Simulation summary

Q: What does optB88-vdW//rev-vdW-DF2 give for tungsten tetraboride (WB4) [P63/mmc] (remark: not checked against measurements)?
A: The formation energy is -0.21 eV/atom.

Q: What does r2SCAN give for interstitial N in β-Ga2O3 [C2/m] (in its lowest form at each charge) (remark: not checked against measurements)?
A: The transition level ε(0/+) measured from the VBM is 1.34 eV, the pressure coefficient of the energy separation from the VBM up to the (+1/0) level is -4 meV/GPa and the pressure dependence of the (+1/0) level depth below EC, d(EC − ET)/dP is 49 meV/GPa.

Task: estimate the PBEsol result for H(i) in c-boron nitride (charge +1) (remark: from a small supercell, whose images affect the defect strongly; rough, as an atom is too loosely held to be harmonic).
Answer: on-site force constant of H along the softest direction 1.8 eV/Å², H self-force constant in the principal direction of intermediate stiffness 8.2 eV/Å² and maximum principal value of the onsite force-constant tensor Φii of the hydrogen atom 33.2 eV/Å²

Q: What does PBE0-D3(BJ)//ωB97X-D3(BJ) give for the gas-phase dissociation TaF5(thf) → TaF4(thf) + F (thf: tetrahydrofuran) (remark: not checked against measurements)?
A: The D_0 is 6.20 eV.

Q: What does harmonic transition-state theory on RPBE//rev-vdW-DF2 give for CH3C(CH)O* → CH3C(C)O* + H* on Cu(111)?
A: The log10(k1/s⁻¹), forward step, T = 200 °C is -1.5, the log10(k1/s⁻¹), forward step, T = 300 °C is 1.1, the log10(k1/s⁻¹), forward step, T = 400 °C is 2.9 and the log10 of the reverse rate coefficient in s⁻¹ per surface site at 300 °C, for unit coverages of the reacting species is 7.6.

Q: What does ωB97M-V without VV10//ωB97X-D3(BJ) give for gaseous Hf(NCO) (name: (isocyanato)hafnium) (remark: not checked against measurements)?
A: The mean electronic polarisability at zero frequency is 16.1 Å3.

Q: What does HISS give for Mg on Si's site next to interstitial H in alpha-quartz SiO2 [P3221] (net spin 1 μB at charge 0 and 0 μB at charge -1)?
A: The total mass-weighted distortion ΔQ (0/-1) is 4.27 amu^½ Å and the maximum atomic displacement between charge states 0 and -1 is 0.65 Å.

Task: estimate the HSE06 on r2SCAN geometries result for a Zn atom (bonded to 5 O; 3.57 Å from the defect) at an O vacancy (charge +2; the missing O was bonded to 3 In and 2 Zn; nearest metals In at 2.5 Å, In at 2.5 Å, Zn at 2.5 Å, In at 2.6 Å and Zn at 2.7 Å) in amorphous In-Zn oxide (In:Zn = 1:5) (remark: such values missed their lab check; a learned potential made the glass; the sign means little, as η is near 1).
Answer: zinc-67 quadrupolar coupling C_Q -17.2 MHz

Task: estimate the PBE0-D3(BJ)/SMD//B3LYP-D4 result for the aqueous Ge(OH)2F-OGe(OH)3 + HF reaction (Ge–O cleavage, GeO2 cluster model) (3 further explicit waters, etchant at 1 mol/L, associative path) (remark: this method missed its lab check; in ωB97M-V/SMD it lies below a neighboring minimum, so is no barrier from that side).
Answer: ΔG‡(TS2, H transfer) measured from the separated reactants at 25 °C 0.7 kJ/mol, ΔG(isolated reactants → H-transfer TS4) at 25 °C 13.1 kJ/mol and relative Gibbs energy of TS5 (H transfer, 25 °C, separated reactants = 0) 22.0 kJ/mol

Task: estimate the PBEsol result for zinc blende Al0.67Sc0.33N with Zn on 4.17% of the cation sites and Ti on 4.17% of the cation sites (stress-free, one quasi-random Al28Sc16Ti2Zn2N48 cell) (remark: not checked against measurements).
Answer: ΔE relative to wurtzite 104.0 meV per formula unit

Task: estimate the HSE06 + transition-state theory with a kT/h prefactor result for an O vacancy near the interface of amorphous Al2O3 on amorphous InGa3Zn2O8 (5.2 Å into the amorphous Al2O3 from interface 1, total charge +2, reaction: H in the O vacancy + H on a nearby anion → the vacancy + H2) (remark: one path at one site in one model; the H2 is bound to the site; the reactants have a lower arrangement; not checked against measurements).
Answer: log10 of the ZPE-corrected forward rate constant in s⁻¹ at 125 °C 0.2 and log10 of the ZPE-corrected forward rate constant in s⁻¹ at 400 °C 5.6

Task: estimate the ωB97M-V//ωB97X-D3(BJ) result for the gas-phase dissociative ionization e⁻ + SiCl3(NEt2) → SiCl3 + NEt2⁺ (rearranged) + 2 e⁻ (remark: not checked against measurements).
Answer: thermodynamic threshold energy at 0 K 9.31 eV